With DFT-PBEsol, we obtain for the (100) PtSbAs surface [P2_1/c, no. 14] (12.5 Å film) a work function φ of 4.80 eV. With DFT-PBEsol, we obtain for the (110) surface of TiCoNiGa [F-43m] (6.1 Å film) a work function φ of 4.51 eV. With DFT-PBEsol, we obtain for the (100) PdAu2Zn6 surface [C2/m, no. 12] (12.5 Å film) a work function φ of 4.35 eV. Calculations on the (010) Y2IrNi surface [P2_1/m, no. 11] (4.1 Å film) with vdW-DF yield a work function φ of 2.62 eV. With DFT-r2SCAN, we obtain for the (110) Co3Cu surface [P4/mmm, no. 123] (8.7 Å film) a work function φ of 4.45 eV. With DFT-PBEsol, we obtain for the (001) surface of CeScSi [I4/mmm] (7.8 Å film) a work function φ of 2.36 eV. With DFT-r2SCAN, we obtain for a thin (10-10)-oriented layer of SrPtZn (about 12 Å thick (on the ordered crystal's own axes), with Ca for the outermost Sr) a work function φ of 2.64 eV. Calculations on the P_{Se} defect in a sheet of Sn3S4Se2 (25% P) with PBEsol+D3 (remark: doubtful) yield a work function φ of 6.26 eV. With DFT-HSE06, we obtain for the (101) Co3PdNi2 surface [P4/mmm, no. 123] (7.3 Å film) a work function φ of 4.29 eV. With DFT-r2SCAN, we obtain for the (101) surface of Hf4ZrFe5 [P4/mmm] (9.1 Å film) a work function φ of 3.76 eV. With DFT-r2SCAN, we obtain for the C_{N} defect (3-fold site) in a sheet of W2N3 (1 in 21) (remark: doubtful) a work function φ of 7.12 eV. Calculations on the (10-10) LuIrAl surface [P-62m, no. 189] (6.0 Å film) with DFT-HSE06 yield a work function φ of 3.53 eV. Calculations on the (100) Pt2NiZn surface [I4/mmm, no. 139] (7.8 Å film) with TM yield a work function φ of 5.06 eV. With DFT-r2SCAN, we obtain for the (110) surface of Ta2VMo3 [P4/mmm] (8.9 Å film) a work function φ of 4.64 eV. Calculations on the (100) TiVAs surface [P4/nmm, no. 129] (5.3 Å film) with DFT-r2SCAN yield a work function φ of 4.07 eV. With optB88-vdW, we obtain for an atomically thin sheet of WMo2ReS8 [Cm, no. 8] (1 layer) a work function φ of 4.32 eV.